Simulation summary

We ran vdW-DF3-opt1 on AgPt (Fddd) and found that its volume is 16.0 A^3/atom. When Zn$_{2}$CaSrSi$_{2}$ (P-3m1) is calculated with optB88-vdW, the D(E) averaged from about 0.2 eV below to about 0.2 eV above E$_{F}$ is 0.207 states/eV per atom.